Simulation summary

Task: estimate the GGA-PBEsol result for MgAl<sub>2</sub>Se<sub>2</sub>S<sub>2</sub> (C2) (1:1 superlattice).
Answer: aggregate shear-wave velocity V<sub>S</sub> 2.566 km s⁻¹ and Debye temperature derived from elastic moduli 297.9 K

Q: What does HSE03 give for intermetallic Au<sub>2</sub>NiGa (I4/mmm)?
A: The near-Fermi-level density of states (DOS, window half-width ≈ 0.4 eV) is 0.358 states/eV per atom.

Q: What does SevenNet-l3i5 (machine-learned potential) give for intermetallic NbIn (R-3m)?
A: The formation energy per atom is 0.16 eV atom⁻¹.

Task: estimate the HSE result for calcium yttrium sulfide (CaYS<sub>2</sub>) (P4/mmm).
Answer: formation energy per atom -2.24 eV atom⁻¹

Q: What does SevenNet-0 (machine-learned potential) give for intermetallic BaNi<sub>2</sub>Ga (R-3m)?
A: The shear modulus (VRH average) is 21.55 GPa, the VRH Young's modulus is 56.73 GPa, the elastic stiffness coefficient c<sub>11</sub> is 118.1 GPa, the elastic stiffness coefficient c<sub>12</sub> is 48.35 GPa, the elastic stiffness coefficient c<sub>13</sub> is 24.80 GPa and the elastic stiffness coefficient c<sub>33</sub> is 63.26 GPa.

Q: What does HSEsol give for rubidium gallium sulfide (RbGaS<sub>2</sub>) (Ama2)?
A: The calculated energy gap is 3.92 eV.

Task: estimate the r2SCAN+rVV10 result for Sn<sub>2</sub>Ge<sub>2</sub>SSe<sub>3</sub> (Pm) (4:4 superlattice).
Answer: conduction-band effective mass 0.29 m₀

Task: estimate the SevenNet-l3i5 (machine-learned potential) result for Ba2Sr2AgAuO4F2 (Cm) (2 + 2 superlattice).
Answer: cell volume per atom 21.6 Å³/atom

Q: What does r²SCAN give for Ge<sub>2</sub>BiAsSe<sub>2</sub> (Cm) (1:1 superlattice) (remark: doubtful: it includes the strain energy of another functional's geometry)?
A: The formation energy per atom is -0.10 eV atom⁻¹.

Q: What does GGA-PBEsol give for CdHgOTe (P-4) (2:2 superlattice)?
A: The cell volume per atom is 23.9 Å³/atom.

Task: estimate the HSE03 result for Hf<sub>2</sub>CTe (R3m).
Answer: calculated energy gap 0.00 eV

Task: estimate the GGA-PBEsol result for intermetallic Co<sub>2</sub>AgSn (P4/mmm) (remark: doubtful).
Answer: E<sub>MCA</sub> (positive: easy axis, negative: easy plane) -0.136 meV per atom